According to DFT (LDA), CrFe3Ge8 (No. 21) has a D_calc of 8.182 g/cm³, an average nearest-neighbor distance ⟨dNN⟩ of 2.467 Å, a unit cell dimension a of 4.842 Å, a b lattice parameter of 8.193 Å, a cell parameter along the c axis of 8.191 Å and an average distance from the Cr site to its 10 nearest neighbors of 2.486 Å.
At the DFT-PBEsol level, CoO (No. 131) shows a D_calc of 6.774 g/cm³, an average nearest-neighbor distance ⟨dNN⟩ of 1.854 Å, a unit cell dimension a of 2.673 Å, a cell parameter along the c axis of 5.143 Å and an average distance from the Co site to its 4 nearest neighbors of 1.854 Å. In the lab, CoO (rock salt, Fm-3m) shows a density of 6.44 g/cm³ (303 K, X-ray density).
According to DFT-r2SCAN, rock-salt SnTe ([110] axis strained uniaxially by +2.4%) has a D_calc of 6.268 g/cm³, an average nearest-neighbor distance ⟨dNN⟩ of 3.184 Å, a shortest Sn–neighbor distance in the first coordination shell of 3.184 Å, a largest Sn–ligand distance in the first coordination shell of 3.202 Å and a mean transverse strain ε_trans of -0.825 %. Experimentally, unstrained SnTe (cubic, Fm-3m) has a density of 6.5 g/cm³ (298 K).
At the DFT-PBE level, Ta2ZrN3 (No. 189) shows a D_calc of 11.50 g/cm³, an average nearest-neighbor distance ⟨dNN⟩ of 2.156 Å, a unit cell dimension a of 5.286 Å, a cell parameter along the c axis of 2.954 Å and an average distance from the Zr site to its 3 nearest neighbors of 2.143 Å.
At the DFT-PBEsol level, KLaZrRuO6 (No. 216) shows a D_calc of 6.048 g/cm³, an average nearest-neighbor distance ⟨dNN⟩ of 2.136 Å, a unit cell dimension a of 8.000 Å and an average distance from the Zr site to its 6 nearest neighbors of 2.049 Å.
At the DFT-PBEsol level, AuAg2In2 (No. 41) shows a D_calc of 10.37 g/cm³, an average nearest-neighbor distance ⟨dNN⟩ of 2.741 Å, a unit cell dimension a of 7.453 Å, a b lattice parameter of 5.812 Å, a cell parameter along the c axis of 9.502 Å and an average distance from the In site to its 10 nearest neighbors of 3.014 Å.
At the DFT-PBE level, Ga6ScInN8 (No. 166) shows a D_calc of 6.889 g/cm³, an average nearest-neighbor distance ⟨dNN⟩ of 2.167 Å, a unit cell dimension a of 3.091 Å, a cell parameter along the c axis of 60.30 Å and an average distance from the Ga site to its 6 nearest neighbors of 2.160 Å.
At the DFT-PBEsol level, TaSiC2 (P3m1) (P3m1 order with 38% unlike pairs) shows a D_calc of 7.946 g/cm³, an average nearest-neighbor distance ⟨dNN⟩ of 1.960 Å, a unit cell dimension a of 3.204 Å and a cell parameter along the c axis of 21.91 Å.
According to DFT-PBE, Ag3Hg3Sn2 (Pmm2) has a D_calc of 10.38 g/cm³, an average nearest-neighbor distance ⟨dNN⟩ of 2.980 Å, a unit cell dimension a of 4.642 Å, a b lattice parameter of 6.404 Å, a cell parameter along the c axis of 6.255 Å and an average distance from the Hg site to its 10 nearest neighbors of 3.169 Å.
At the DFT-PBE level, CaCuS2 (No. 123) shows a D_calc of 3.462 g/cm³, an average nearest-neighbor distance ⟨dNN⟩ of 2.476 Å, a unit cell dimension a of 4.614 Å, a cell parameter along the c axis of 3.779 Å and an average distance from the S site to its 2 nearest neighbors of 2.307 Å.
At the DFT-PBE level, GeCO4 (No. 216) shows a D_calc of 2.659 g/cm³, an average nearest-neighbor distance ⟨dNN⟩ of 1.437 Å, a unit cell dimension a of 7.187 Å and an average distance from the C site to its 4 nearest neighbors of 1.378 Å.
At the DFT-PBEsol level, BaSrHf2O6 (No. 65) shows a D_calc of 8.081 g/cm³, an average nearest-neighbor distance ⟨dNN⟩ of 2.201 Å, a unit cell dimension a of 8.188 Å, a b lattice parameter of 8.227 Å, a cell parameter along the c axis of 4.136 Å and an average distance from the Hf site to its 6 nearest neighbors of 2.067 Å.
According to DFT-PBE, La2Ti2O7 pyrochlore ([110] axis strained uniaxially by +3%) has a D_calc of 5.527 g/cm³, an average nearest-neighbor distance ⟨dNN⟩ of 2.076 Å, a shortest Ti–neighbor distance in the first coordination shell of 1.988 Å, a largest Ti–ligand distance in the first coordination shell of 2.060 Å and a mean transverse strain ε_trans of -0.817 %. Experimentally, unstrained La2Ti2O7 (monoclinic layered perovskite, P21) has a density of 5.78 g/cm³ (theoretical density from unit cell).
According to DFT-r2SCAN, Sc3Al2BN6 (No. 156) has a D_calc of 3.332 g/cm³, an average nearest-neighbor distance ⟨dNN⟩ of 1.869 Å, a unit cell dimension a of 3.250 Å, a cell parameter along the c axis of 15.46 Å and an average distance from the Sc site to its 4 nearest neighbors of 2.046 Å.
At the DFT-PBE level, Sr2ZrFeO6 (Fm-3m) (-1.6% uniaxial strain along [110]) shows a D_calc of 5.606 g/cm³, an average nearest-neighbor distance ⟨dNN⟩ of 2.079 Å, a shortest O–neighbor distance in the first coordination shell of 1.881 Å, a largest O–ligand distance in the first coordination shell of 2.080 Å and a mean transverse strain ε_trans of 0.455 %.
At the DFT-r2SCAN level, MoTi3Si2Ge2 (No. 25) shows a D_calc of 5.956 g/cm³, an average nearest-neighbor distance ⟨dNN⟩ of 2.635 Å, a unit cell dimension a of 3.044 Å, a b lattice parameter of 8.190 Å, a cell parameter along the c axis of 4.932 Å and an average distance from the Mo site to its 12 nearest neighbors of 2.785 Å.
According to DFT-PBE, Sr2ZrSnO6 (P4/mmm) has a D_calc of 5.629 g/cm³, an average nearest-neighbor distance ⟨dNN⟩ of 2.229 Å, a unit cell dimension a of 4.152 Å, a cell parameter along the c axis of 8.235 Å and an average distance from the Sn site to its 6 nearest neighbors of 2.063 Å.
According to DFT-PBEsol, Sr2PbTiO6 (No. 87) has a D_calc of 6.633 g/cm³, an average nearest-neighbor distance ⟨dNN⟩ of 2.099 Å, a unit cell dimension a of 5.659 Å, a cell parameter along the c axis of 8.227 Å and an average distance from the Pb site to its 6 nearest neighbors of 2.152 Å.
According to DFT-PBEsol, Sc3AlO6 (No. 155) has a D_calc of 3.968 g/cm³, an average nearest-neighbor distance ⟨dNN⟩ of 1.979 Å, a unit cell dimension a of 5.190 Å, a cell parameter along the c axis of 27.75 Å and an average distance from the Sc site to its 6 nearest neighbors of 2.118 Å.
According to DFT-PBEsol, CoPt3Sn4 (No. 160) has a D_calc of 12.79 g/cm³, an average nearest-neighbor distance ⟨dNN⟩ of 2.634 Å, a unit cell dimension a of 8.334 Å, a cell parameter along the c axis of 7.249 Å and an average distance from the Pt site to its 13 nearest neighbors of 3.088 Å.
At the DFT-PBEsol level, Sc2GeSiO7 (Cm) shows a D_calc of 3.820 g/cm³, an average nearest-neighbor distance ⟨dNN⟩ of 1.763 Å, a b lattice parameter of 8.649 Å, a cell parameter along the c axis of 4.850 Å, a cell angle beta (conventional cell) of 102.0 deg and an average distance from the Sc site to its 6 nearest neighbors of 2.118 Å.
At the DFT-PBEsol level, BaSc2SnO6 (No. 123) shows a D_calc of 5.449 g/cm³, an average nearest-neighbor distance ⟨dNN⟩ of 2.179 Å, a unit cell dimension a of 4.079 Å, a cell parameter along the c axis of 8.095 Å and an average distance from the Sc site to its 6 nearest neighbors of 2.041 Å.
At the DFT-PBEsol level, GeWO5 (No. 107) shows a D_calc of 4.953 g/cm³, an average nearest-neighbor distance ⟨dNN⟩ of 1.807 Å, a unit cell dimension a of 5.056 Å, a cell parameter along the c axis of 8.825 Å and an average distance from the Ge site to its 5 nearest neighbors of 1.814 Å.
At the DFT-PBE level, ordered AlP0.75As0.25 (No. 38) shows a D_calc of 2.662 g/cm³, an average nearest-neighbor distance ⟨dNN⟩ of 2.396 Å, a unit cell dimension a of 3.934 Å, a b lattice parameter of 7.866 Å, a cell parameter along the c axis of 11.12 Å and an average distance from the Al site to its 4 nearest neighbors of 2.408 Å.
According to DFT-PBE, ordered Ta0.5Nb0.5Sb (No. 44) has a D_calc of 10.03 g/cm³, an average nearest-neighbor distance ⟨dNN⟩ of 2.803 Å, a unit cell dimension a of 3.721 Å, a b lattice parameter of 3.749 Å, a cell parameter along the c axis of 12.28 Å and an average distance from the Sb site to its 6 nearest neighbors of 2.812 Å.
At the DFT-PBEsol level, PdCoO2 delafossite shows a D_calc of 8.132 g/cm³, an average nearest-neighbor distance ⟨dNN⟩ of 1.909 Å, a unit cell dimension a of 2.814 Å, a cell parameter along the c axis of 17.63 Å and an average distance from the Pd site to its 2 nearest neighbors of 1.983 Å. In experiments on it, a = 2.83, c = 17.743 Å (delafossite).
According to DFT-PBE, Pb3SSeTe (No. 8) has a D_calc of 7.538 g/cm³, an average nearest-neighbor distance ⟨dNN⟩ of 2.981 Å, a unit cell dimension a of 19.29 Å, a b lattice parameter of 4.433 Å, a cell parameter along the c axis of 4.548 Å and a cell angle beta (conventional cell) of 103.0 deg.
According to DFT-PBEsol, ordered Ga0.5Al0.5As (No. 156) has a D_calc of 4.485 g/cm³, an average nearest-neighbor distance ⟨dNN⟩ of 2.454 Å, a unit cell dimension a of 4.000 Å, a cell parameter along the c axis of 19.76 Å and an average distance from the As site to its 4 nearest neighbors of 2.456 Å.
According to PBE+D3(BJ), ordered GaSe0.5S0.5 (No. 187) (remark: doubtful) has a D_calc of 4.475 g/cm³ and a cell parameter along the c axis of 15.73 Å.
At the DFT-PBE level, SrCePdO4 (No. 107) shows a D_calc of 6.447 g/cm³, an average nearest-neighbor distance ⟨dNN⟩ of 2.103 Å, a unit cell dimension a of 3.849 Å, a cell parameter along the c axis of 13.85 Å and an average distance from the Pd site to its 5 nearest neighbors of 2.097 Å.
According to DFT (LDA), WNbV2O8 (No. 65) has a D_calc of 6.824 g/cm³, an average nearest-neighbor distance ⟨dNN⟩ of 1.923 Å, a unit cell dimension a of 6.583 Å, a b lattice parameter of 6.706 Å, a cell parameter along the c axis of 5.586 Å and an average distance from the Nb site to its 6 nearest neighbors of 2.023 Å.
According to DFT (LDA), TaSbO5 (No. 6) has a D_calc of 6.708 g/cm³, a unit cell dimension a of 3.837 Å and a cell angle beta (conventional cell) of 104.6 deg.